LaCoInGaBi in Pmm2 (periodic 2/2 multilayer) was studied in r2SCAN, where its mean interatomic distance between gallium and its 2 nearest neighbouring atoms equals 2.370 Å.